Calculated properties

When half-Heusler NbIrGe (F-43m) is calculated with r2SCAN (remark: signs depend on the cell's orientation), the lattice contribution to the linear electro-optic coefficient r<sub>41</sub> is -0.78 pm/V.
We ran r²SCAN and r²SCAN+rVV10 on BaAu2GeSeS3 (P1) (remark: signs depend on the cell's orientation) and found that its lattice contribution to the linear electro-optic coefficient r<sub>31</sub> is -4.48 pm/V, its lattice contribution to the linear electro-optic coefficient r<sub>21</sub> is 4.03 pm/V, its lattice contribution to the linear electro-optic coefficient r<sub>53</sub> is -0.82 pm/V, its lattice contribution to the linear electro-optic coefficient r<sub>62</sub> is 0.53 pm/V, its lattice contribution to the linear electro-optic coefficient r<sub>12</sub> is 0.31 pm/V and its lattice contribution to the linear electro-optic coefficient r<sub>33</sub> is 0.32 pm/V.
We ran r2SCAN on Mg2GaSbN4 (Pmn21) (remark: signs depend on the cell's orientation) and found that its lattice contribution to the linear electro-optic coefficient r<sub>33</sub> is -1.56 pm/V, its lattice contribution to the linear electro-optic coefficient r<sub>13</sub> is 0.78 pm/V, its lattice contribution to the linear electro-optic coefficient r<sub>23</sub> is 0.99 pm/V, its lattice contribution to the linear electro-optic coefficient r<sub>51</sub> is 0.60 pm/V and its lattice contribution to the linear electro-optic coefficient r<sub>42</sub> is 0.52 pm/V.
We ran r2SCAN on Ba2 Hf1 N4 Zr1 (P4mm) (remark: signs depend on the cell's orientation) and found that its lattice contribution to the linear electro-optic coefficient r<sub>51</sub> is 1.27 pm/V, its lattice contribution to the linear electro-optic coefficient r<sub>33</sub> is -0.20 pm/V and its lattice contribution to the linear electro-optic coefficient r<sub>13</sub> is 0.24 pm/V.